DFT results

crystal  case  theory  remark  bond length averaged over the stretching bonds [angstrom]
α-cristobalite SiO2(101) surface with 4.9 single silanol groups per nm²  band of the Hf-O stretch of OH bonded to Hf (mixed with the bend of OH bonded to Hf; one mode per cell) at the reacting site after the step Hf-O-H* + SiMe3(NMe2) → Hf-O-SiMe3* + HNMe2 (earlier: HfCl4 binds at O-H and loses Cl as HCl, then H2O replaces the grafted group's Cl with OH, releasing HCl (three times)), A_cell = 1.6 nm²  PBEsol  another conformer than in r2SCAN+rVV10; the product may have lower forms  1.998